We ran r²SCAN on Ag$_{2}$O$_{5}$SiTi in #129 and found that its principal component of the electric field gradient at the silver site is -7.82 ×10²¹ V/m², its (V$_{xx}$ − V$_{yy}$)/V$_{zz}$ at the Ag site is 0.79, its principal component of the electric field gradient at the titanium site is 1.71 ×10²¹ V/m², its (V$_{xx}$ − V$_{yy}$)/V$_{zz}$ at the Ti site is 0.00, its unsigned quadrupole coupling constant (QCC) of Ti is 10.2 MHz and its highest NQR transition frequency for Ti is 2.19 MHz.
We ran r²SCAN on rhombohedral Rb2LiZnF6 in #166 and found that its principal component of the electric field gradient at the lithium site is 0.05 ×10²¹ V/m², its (V$_{xx}$ − V$_{yy}$)/V$_{zz}$ at the Li site is 0.00, its unsigned quadrupole coupling constant (QCC) of Li is 0.052 MHz and its highest NQR transition frequency for Li is 0.026 MHz.
When AgZnZr$_{2}$ in #123 is calculated with r²SCAN, the principal component of the electric field gradient at the zinc site is -2.18 ×10²¹ V/m², the (V$_{xx}$ − V$_{yy}$)/V$_{zz}$ at the Zn site is 0.00, the unsigned quadrupole coupling constant (QCC) of Zn is 6.44 MHz and the highest NQR transition frequency for Zn is 1.93 MHz.
We ran r2SCAN+rVV10 on C13H8BrClFNO in P-1 and found that its principal component of the electric field gradient at the chlorine site is 35.3 ×10²¹ V/m², its (V$_{xx}$ − V$_{yy}$)/V$_{zz}$ at the Cl site is 0.10, its unsigned quadrupole coupling constant (QCC) of Cl is 69.8 MHz, its highest NQR transition frequency for Cl is 35.0 MHz, its principal component of the electric field gradient at the fluorine site is 27.3 ×10²¹ V/m² and its (V$_{xx}$ − V$_{yy}$)/V$_{zz}$ at the F site is 0.18.